Simulation summary

Compound & Space group & Functional & Ba–neighbour distance averaged over the 6 closest atoms [Å] \\
\hline
BaSrSb2O7 & Amm2 & DFT-r2SCAN & 2.676 \\
Ba3 Bi4 O10 Sr1 & No. 26 & DFT-r2SCAN & 2.722 \\
Ba1 Ca1 S4 Sr2 & No. 65 & DFT-HSE06 & 3.130 \\